Simulation summary

Calculations on a (001) slab of phosphoryl nitride (PON) in I2_12_12_1 with r2SCAN+rVV10 yield a surface formation energy of 1.61 J/m². With r2SCAN meta-GGA, we obtain for GaNbV2(100) surface in Fm-3m (remark: may be polar) a surface formation energy of 2.56 J/m². Calculations on BaHfN2 in P4/nmm with r2SCAN meta-GGA yield a shear modulus of elasticity of 45 GPa and a Young's modulus of 119 GPa. Calculations on AlCu2O4Sc in P312 with r2SCAN meta-GGA yield a density of 4.85 g/cm3, an energy above the convex hull of competing phases of 49 meV/atom and a crystal binding energy relative to isolated atoms of 5.74 eV per atom. Calculations on Ni11Sb in P-3m1 with DFT (PBEsol) yield a calculated bandgap of 0.00 eV. With r2SCAN+rVV10, we obtain for AsAuMg in Pnma a density of 8.64 g/cm3, an energy above the convex hull of competing phases of 140 meV/atom, a crystal binding energy relative to isolated atoms of 3.23 eV per atom and a DOS(E_F) of 0.02 per eV per atom. With r2SCAN meta-GGA, we obtain for CoFe2Ni(111) surface in Fm-3m a surface formation energy of 2.47 J/m². Calculations on K5Te12Ti6(13-3) surface in C2/m with r2SCAN+rVV10 yield a work function Φ of 3.72 eV.